At the r2SCAN+rVV10 level, bare rutile GeO2(110) (remark: a thin slab's edges, which may be those of its other face) shows a valence band edge energy on the absolute vacuum scale of -8.26 eV and an E_CBM − E_vac of -5.97 eV.
According to HSE06//r2SCAN+rVV10, bare monoclinic HfO2(-111) (remark: a thin slab's edges, which may be those of its other face) has a valence band edge energy on the absolute vacuum scale of -7.52 eV and an E_CBM − E_vac of -1.91 eV.
At the dielectric-dependent range-separated hybrid r2SCAN level, free-standing monolayer antimonene (buckled honeycomb) (remark: such values missed their lab check) shows a VBM w.r.t. vacuum of -5.63 eV.
According to HSE06//r2SCAN+rVV10, Si0.5Ge0.5(100), with OH on each dimer's Si and H on its Ge, on alternate sides of the row (remark: one random arrangement of the alloy; a thin slab's edges, which may be those of its other face) has a valence band edge energy on the absolute vacuum scale of -4.94 eV and an E_CBM − E_vac of -3.23 eV.
At the HSE06//r2SCAN+rVV10 level, 4H-SiC(0001), with one H on each top Si atom (remark: a thin slab's edges, which may be those of its other face) shows a valence band edge energy on the absolute vacuum scale of -6.50 eV and an E_CBM − E_vac of -3.08 eV.
According to r2SCAN+rVV10, GaN(0001), with H on three in four of the top Ga atoms (remark: the slab has an unscreened polarization field; a thin slab's edges, which may be those of its other face) has a valence band edge energy on the absolute vacuum scale of -7.09 eV and an E_CBM − E_vac of -4.49 eV.
At the HSE06+D3(BJ)//r2SCAN+rVV10 level, monolayer 1T-PtSe2 (remark: a thin slab's edges, which may be those of its other face) shows a valence band maximum relative to the vacuum level of -6.08 eV and a conduction band minimum relative to the vacuum level of -4.12 eV.
According to HSE06, free-standing monolayer TiS3 (remark: such values missed their lab check) has a VBM w.r.t. vacuum of -5.76 eV.
According to r2SCAN+rVV10, monolayer 1T-HfS2 (remark: a thin slab's edges, which may be those of its other face) has a valence band maximum relative to the vacuum level of -6.71 eV and a conduction band minimum relative to the vacuum level of -5.08 eV.
According to r2SCAN+rVV10, α-cristobalite SiO2(101) with 4.9 Si-H per nm² (remark: a thin slab's edges, which may be those of its other face) has a valence band edge energy on the absolute vacuum scale of -8.14 eV.
According to dielectric-dependent range-separated hybrid r2SCAN, free-standing monolayer 1T-ZrSe2 (remark: such values missed their lab check) has a VBM w.r.t. vacuum of -6.50 eV.
According to dielectric-dependent range-separated hybrid r2SCAN, free-standing monolayer SnSe (puckered) (remark: such values missed their lab check) has a VBM w.r.t. vacuum of -5.08 eV.
According to HSE06//r2SCAN+rVV10, bare Si(111), with adatoms and rest atoms (2×2) (remark: a thin slab's edges, which may be those of its other face) has a valence band edge energy on the absolute vacuum scale of -5.21 eV and an E_CBM − E_vac of -4.20 eV.
At the HSE06//r2SCAN+rVV10 level, hydroxylated wurtzite ZnO(10-10), with 3.0 terminal OH, 3.0 bridging OH and 3.0 H2O per nm² (remark: a thin slab's edges, which may be those of its other face) shows a valence band edge energy on the absolute vacuum scale of -6.81 eV and an E_CBM − E_vac of -3.67 eV.